Computed values

| Compound | Space group | System | Method | Result |
|---|---|---|---|---|
| Li2AuSn | F-43m | wavelength: 633, thickness: 10 | DFT-PBEsol | smallest principal value of ħω_p 6.75 eV; ratio of the two largest principal plasma energies (smaller/larger) 1; energy width ΔE of the transparent range above the lowest plasmon resonance 0.00 eV; reflectance at 633 nm 66 %; Q_LSP (−ε′/ε″) at 633 nm 1.77; lightness in CIE L*a*b* colour space 56 |
| Ga2CdHg3Mg2Cu2Te10 | C2, #5 | - | r²SCAN+rVV10 | highest principal lattice thermal conductivity (LTC) at room temperature from an r2SCAN phonon BTE calculation 1.25 W/m·K |
| SrCaCo2N2 | P4/mmm | - | hybrid DFT (HSE06) | computed electronic band gap 0.81 eV |
| CuSrP3 | P212121, #19 | - | DFT (r2SCAN) | formation enthalpy -0.63 eV atom⁻¹ |
| Ga4Se3 | Pnnm, #58 | - | r²SCAN with independent particles and HSE06's gap, where absorption reaches 1 per μm | photon energy at which the absorption coefficient reaches 1 μm⁻¹ 0.86 eV |
| GaCuGeSiAsP3 | P1, #1 | - | hybrid DFT (HSE06) | computed lowest direct bandgap 1.62 eV; computed band gap in the presence of spin-orbit coupling 1.39 eV; density ρ 4.25 g/cm^3; ΔE vs. competing phases 12 meV/atom |
| ScSbSe3 | R3m, #160 | - | r²SCAN+rVV10 | density ρ 5.26 g/cm^3; ΔE vs. competing phases 41 meV/atom; cohesive energy per atom 4.11 eV atom⁻¹ |
| Ta10Sb5As2Te | Pm | - | r²SCAN, intrinsic part, bands filled at 300 K | spin Hall conductivity (r2SCAN) -791 ħ/e S/cm; σSH (r2SCAN, spin ∥ spin current) 154 ħ/e S/cm |
| Tl4Ge8S3 | R-3m, #166 | - | r²SCAN+rVV10 | density ρ 6.41 g/cm^3; ΔE vs. competing phases 36 meV/atom; cohesive energy per atom 3.60 eV atom⁻¹ |
| Mo2Si2P5 | R3m, #160 | spin-orbit: if heavy | r²SCAN with the coupling to phonons | electronic heat capacity coefficient calculated with r2SCAN, after any correction for spin-orbit interaction 2.55 mJ/(mol K²) |
| MgBe2Al2N4 | P-3m1 | - | GW (G₀W₀@r²SCAN) | computed electronic band gap 4.81 eV |
| Os3Ba2Si5 | Ibam, #72 | - | Meep, on r²SCAN | photomask dense-line image contrast 97.5 %; mask-induced best-focus difference between two pitches 5.5 nm |